* Mg$_2$TiO$_4$ (dimagnesium titanate) (#91): DFT-HSE06 calculated max. energy gap near E$_F$ 5.181 eV, calculated electronic gap between occupied and empty levels 5.181 eV
* W$_3$Ni$_2$N (#213), C atom occupying a N lattice site (CN), 1 out of 4: SCAN+rVV10 (remark: doubtful: it includes the strain energy of another functional's geometry) substitution energy E$_{sub}$ 1.0 eV
* LaY2In (I-4m2), (100) surface, 7.1 Å film: r2SCAN+SOC (remark: doubtful: it includes the strain energy of another functional's geometry) surface energy 0.9 J m⁻²
* CsRbCdHgSb$_2$ (#156), neutral interstitial H ($\mathrm{H_{i}}$), 24-atom supercell, referenced to the pure elements: vdW-DF-cx (remark: doubtful: it includes the strain energy of another functional's geometry) formation enthalpy 0.9 eV
* Ga$_5$AlN$_3$As$_3$ (#157), Sn atom occupying an As lattice site (SnAs) (next to 1 Al and 3 Ga), 1 out of 9: DFT-r2SCAN volume change per atom 1.113 %
* ScZrRh$_2$ (#123): TM density of electronic states g(E) within roughly 0.4 eV on either side of the Fermi level 0.757 states/eV per atom
* La$_3$PtSi$_3$ (#2), neutral native Pt interstitial ($\mathrm{Pt_{i}}$), supercell size: 28 atoms: DFT-r2SCAN density of electronic states g(E) within roughly 0.4 eV on either side of the Fermi level 0.608 states/eV per atom
* Y$_8$C$_4$Bi (#12), neutral Y-site vacancy (VY) (site 2 of 4), 26-atom supercell, referenced to the pure elements: r2SCAN+SOC (remark: doubtful: it includes the strain energy of another functional's geometry) formation enthalpy 2.7 eV
* CaRuGa$_2$ (#166), Co atom occupying a Ru lattice site (CoRu), 1 out of 8: r2SCAN+SOC density of electronic states g(E) within roughly 0.4 eV on either side of the Fermi level 0.457 states/eV per atom
* ZrIrNiAl (#216), Tl atom occupying an Al lattice site (TlAl), 1 out of 8: DFT-r2SCAN substitution energy E$_{sub}$ 2.1 eV
* Ta$_3$WRu$_2$, (101) slab, approximately 9 Å thick, {310} in cubic notation: DFT-r2SCAN workfunction 4.3 eV
* Tl$_2$TeCl$_4$I$_2$ (#87): DFT-PBEsol ΔE$_f$ -0.7 eV per atom